Computed values

Task: estimate the DD-PBE0 on HSE06 geometries result for a C substitutional on B next to a Be substitutional on B (CB–BeB) in hexagonal BN (at the measured lattice, charge -1, spin 1/2, about Cs symmetry, nucleus: B with 3 N at 1.41 to 1.48 Å, 2.47 Å from the atom with the most spin).
Answer: isotropic ¹¹B hyperfine coupling a 5.64 MHz, axial ¹¹B hyperfine coupling b (A∥ = a + 2b) 5.48 MHz, quadrupole coupling eQVzz/h of ¹¹B 3.14 MHz and net spin on the atom (in its Voronoi cell) 0.082 electrons